Computed values

Crystal & Space group & Case & Theory & Remark & Formation enthalpy [eV per atom] \\
\hline
Co$_2$Pt$_3$Ni$_2$ intermetallic & #107 & - & PET-OMat-S (machine-learned potential) & - & -0.1 \\
SrRu2Sn2 & I4/mmm & - & r2SCAN meta-GGA & - & -0.3 \\
Ta2NbMo3 & I4/mmm & I4/mmm order with 56% unlike pairs & DFT (PBEsol) & - & -0.2 \\
OsCoSn$_4$ intermetallic & #97 & - & HSE06 hybrid DFT & doubtful: it includes the strain energy of another functional's geometry & 0.1 \\
Al$_3$B$_5$N$_6$As$_2$ & #25 & - & r2SCAN+D3(BJ) & - & -0.4 \\
rhenium zirconium selenide (ReZrSe$_4$) & #65 & - & rMS-RPBEl & - & -0.4 \\
GaAlAsSb & Pmc21 & - & SG4 & - & -0.2 \\
cesium copper bromide (CsCu$_2$Br$_3$) & #63 & - & DFT (PBEsol) & - & -0.9 \\
PdSeBr & #12 & - & r2SCAN meta-GGA & doubtful: it includes the strain energy of another functional's geometry & -0.5 \\
RuCo$_2$Ni$_2$ intermetallic & #12 & - & DFT (PBEsol) & - & 0.1 \\
InAl2BP4 & Cm & - & LAK & doubtful: it includes the strain energy of another functional's geometry & -0.3 \\
ScHSSe & #36 & - & r2SCAN+rVV10 & - & -1.3 \\
Pt$_{16}$ZrBi intermetallic & #12 & - & SOGGA11 & - & -0.3 \\
CaInI3 & R3m & - & SCAN & doubtful: it includes the strain energy of another functional's geometry & -1.4 \\
strontium yttrium oxide (Sr$_2$YO$_3$) & #164 & P-3m1-ordered, unlike-pair fraction 17% & WC & doubtful: it includes the strain energy of another functional's geometry & -2.9 \\
RhPtCu2Al2 & Fmm2 & - & vdW-DF-C09 & doubtful: it includes the strain energy of another functional's geometry & -0.2 \\
Hf$_2$ZrPd$_4$Ge$_2$Si$_2$ & #71 & - & r2SCAN meta-GGA & - & -0.8 \\
ZnSnSeTe & #38 & - & HSE06 hybrid DFT & doubtful: it includes the strain energy of another functional's geometry & -0.1 \\
ordered Ta$_{0.5}$Nb$_{0.5}$S$_4$ & #89 & - & DFT-LDA & doubtful: it includes the strain energy of another functional's geometry & -1.0 \\
ordered Mg$_{0.75}$Cd$_{0.25}$O & #65 & - & HSE06 hybrid DFT & - & -2.3 \\
LiLaPt2Al2 & P-3m1 & - & DFT (PBEsol) & - & -0.9 \\
MgCd3STe3 & P3m1 & - & PET-OMat-S (machine-learned potential) & - & -0.6 \\
Cs$_2$MgCoAg$_2$S$_4$ & #21 & - & r2SCAN meta-GGA & - & -1.0 \\
MoW$_6$Al intermetallic & #166 & - & PET-OMat-S (machine-learned potential) & - & 0.0 \\